We ran r2SCAN meta-GGA on the Au1 Pd4 W1(110) surface (space group Pmmm) (4.5-Å-thick slab) and found that its mean distance to the nearest neighbour is 2.619 Å, its distance between the film's outermost nuclei is 2.360 Å and its shortest distance between two atoms is 2.448 Å. When an ultrathin sheet of S5 Se1 Sn3 (space group P31m) (2-layer slab) is calculated with HSE06+D3, the mean distance to the nearest neighbour is 2.569 Å, the height between the outermost atoms is 9.237 Å and the mean spacing of the layers is 6.187 Å. We ran r2SCAN meta-GGA on the Os1 Sb1 Ta1(110) surface (space group F-43m) (10.9-Å-thick slab) and found that its mean distance to the nearest neighbour is 2.606 Å, its distance between the film's outermost nuclei is 9.231 Å and its shortest distance between two atoms is 2.499 Å. We ran HSE06 hybrid DFT on the Sn2 Sr1 Te3(110) surface (space group Pmc21) (12.1-Å-thick slab) and found that its mean distance to the nearest neighbour is 3.006 Å, its distance between the film's outermost nuclei is 12.42 Å and its shortest distance between two atoms is 2.871 Å.